We ran r²SCAN molecular dynamics on one impact of a neutral 15 eV He atom on clean (100) surface of tungsten (incidence along the surface normal, impact parameter 0.93 Å with respect to first-layer W and 1.44 Å with respect to W at 1.5 Å depth, surface temperature 0 K, depth counted downward from the top host atom) (remark: one trajectory, not a mean) and found that its instantaneous penetration depth of the projectile at 16.4 fs is -0.15 Å, its instantaneous penetration depth of the projectile at 19.4 fs is 0.03 Å, its instantaneous penetration depth of the projectile at 32.8 fs is 0.45 Å, its instantaneous penetration depth of the projectile at 40.3 fs is -0.02 Å, its instantaneous penetration depth of the projectile at 49.6 fs is -1.32 Å and its instantaneous penetration depth of the projectile at 60.2 fs is -3.29 Å.